We ran r²SCAN+rVV10 on BiIn2SnTe4 (P2/m) and found that its electrons per atom (filled shells, Te 5p) is 4.3 and its band centre from the Fermi level (filled shells, Te 5p) is -3.08 eV.
We ran r²SCAN+U on K2NiWO2(PO4)2 (P41212) and found that its other spins edge below the valence band top is 0.07 eV and its other spins edge above the conduction band bottom is 0.11 eV.
When SrPd2GaAl (P4/nmm) is calculated with r²SCAN, the plasma frequency is 4.86 eV, the rms Fermi velocity is 5.68 ×10⁵ m/s, the resistivity times mean free path is 12.9 ×10⁻¹⁶ Ω m², the lowest plasma frequency is 3.99 eV, the highest plasma frequency is 5.24 eV and the resistivity times mean free path along best axis is 10.6 ×10⁻¹⁶ Ω m².
When Sr₂Pd₃Zn₅ (Ibam) is calculated with r²SCAN, the mean Bader basin volume (Sr) is 18.9 Å³, the mean Bader basin volume (Pd) is 24.4 Å³ and the mean Bader basin volume (Zn) is 17.5 Å³.